Simulation summary

Q: What does ωB97M-V//ωB97X-D3(BJ) give for gaseous SbO2F (name: fluorodioxoantimony)?
A: The O-centred 2p character of the orbital holding the additional electron in the structurally relaxed anion is 68 %, the Sb-centred 5s character of the orbital holding the additional electron in the structurally relaxed anion is 14 %, the Sb-centred 5p character of the orbital holding the additional electron in the structurally relaxed anion is 10 %, the fraction of the relaxed anion's excess-electron orbital outside the occupied free-atom shells is 4 % and the root-mean-square (RMS) radius of the orbital occupied by the extra electron in the geometry-optimized anion is 1.7 angstrom.

Task: estimate the ωB97M-V//ωB97X-D3(BJ) result for gaseous InO2 (name: indium dioxide).
Answer: O-centred 2p character of the orbital holding the additional electron in the structurally relaxed anion 93 %, In-centred 5p character of the orbital holding the additional electron in the structurally relaxed anion 4 % and root-mean-square (RMS) radius of the orbital occupied by the extra electron in the geometry-optimized anion 1.4 angstrom

Q: What does ωB97M-V//ωB97X-D3(BJ) give for gaseous CO2 (name: carbon dioxide) (remark: the ion is at best metastable)?
A: The O-centred 2p character of the orbital holding the additional electron in the structurally relaxed anion is 37 %, the C-centred 2p character of the orbital holding the additional electron in the structurally relaxed anion is 23 %, the C-centred 2s character of the orbital holding the additional electron in the structurally relaxed anion is 20 %, the fraction of the relaxed anion's excess-electron orbital outside the occupied free-atom shells is 20 % and the root-mean-square (RMS) radius of the orbital occupied by the extra electron in the geometry-optimized anion is 1.8 angstrom.

Q: What does ωB97M-V//ωB97X-D3(BJ) give for gaseous MnOF2 (name: difluorooxomanganese)?
A: The O-centred 2p character of the orbital holding the additional electron in the structurally relaxed anion is 41 %, the Mn-centred 3d character of the orbital holding the additional electron in the structurally relaxed anion is 37 %, the F-centred 2p character of the orbital holding the additional electron in the structurally relaxed anion is 11 %, the Mn-centred 4s character of the orbital holding the additional electron in the structurally relaxed anion is 8 % and the root-mean-square (RMS) radius of the orbital occupied by the extra electron in the geometry-optimized anion is 1.4 angstrom.

Q: What does ωB97M-V//ωB97X-D3(BJ) give for gaseous SiH3O (name: siloxy radical)?
A: The O-centred 2p character of the orbital holding the additional electron in the structurally relaxed anion is 79 %, the H-centred 1s character of the orbital holding the additional electron in the structurally relaxed anion is 18 % and the root-mean-square (RMS) radius of the orbital occupied by the extra electron in the geometry-optimized anion is 1.4 angstrom.

Q: What does ωB97M-V//ωB97X-D3(BJ) give for gaseous IrOF3 (name: trifluorooxoiridium) (remark: a ground state's spin is unsure)?
A: The O-centred 2p character of the orbital holding the additional electron in the structurally relaxed anion is 66 %, the Ir-centred 5d character of the orbital holding the additional electron in the structurally relaxed anion is 27 %, the F-centred 2p character of the orbital holding the additional electron in the structurally relaxed anion is 6 % and the root-mean-square (RMS) radius of the orbital occupied by the extra electron in the geometry-optimized anion is 1.4 angstrom.

Task: estimate the ωB97M-V//ωB97X-D3(BJ) result for gaseous AuO (name: gold monoxide).
Answer: O-centred 2p character of the orbital holding the additional electron in the structurally relaxed anion 86 %, Au-centred 5d character of the orbital holding the additional electron in the structurally relaxed anion 9 %, fraction of the relaxed anion's excess-electron orbital outside the occupied free-atom shells 5 % and root-mean-square (RMS) radius of the orbital occupied by the extra electron in the geometry-optimized anion 1.3 angstrom

Q: What does ωB97M-V//ωB97X-D3(BJ) give for gaseous dmae (name: 2-dimethylaminoethoxyl radical)?
A: The O-centred 2p character of the orbital holding the additional electron in the structurally relaxed anion is 78 %, the H-centred 1s character of the orbital holding the additional electron in the structurally relaxed anion is 11 %, the C-centred 2p character of the orbital holding the additional electron in the structurally relaxed anion is 6 % and the root-mean-square (RMS) radius of the orbital occupied by the extra electron in the geometry-optimized anion is 1.5 angstrom.